Calculated properties

BAl4AsSb4 (Imm2) was studied in PET-OMAD-S (machine-learned potential) (remark: without LO-TO splitting), where its highest-frequency Γ mode without LO–TO splitting equals 537 cm^-1.
Within PBEsol+SOC, CaAu3Ni2 (P6/mmm) (in the unit cell of BaAu3Ni2) is found to have a total magnetic moment per atom of 0.06 μB per atom.
Within r2SCAN, CoAu3 (Pm-3m) (remark: not the ground state) is found to have a calculated density of 16.48 g/cm3, an avg. NN distance r_NN of 2.850 Å, a unit-cell parameter a of 4.030 Å and an average distance from the Au site to its 12 nearest neighbors of 2.850 Å.
Pt4NiAl2Ru3 (Amm2) (in the unit cell of Pt4NiAl2Co3) was studied in HISS, where its calculated band gap E_g equals 0.00 eV.